DFT results

## BiTlO2 in Pbcm, No. 57
DFT (r2SCAN) results
ρ_calc: 8.57 g cm⁻³
decomposition energy (negative if stable): 6 meV/atom
atomization energy per atom: 3.58 eV/atom

## PtLi2 in P6/mmm, No. 191
DFT (r2SCAN) results
net spin moment: 0.0 μB/atom

## Li3Pd in Fm-3m, (331) surface
DFT (r2SCAN) results
electron work function: 3.0 eV

## RuCo3Si4 in R3, No. 146
DFT (r2SCAN) results
average volume per atom: 11 Å³ per atom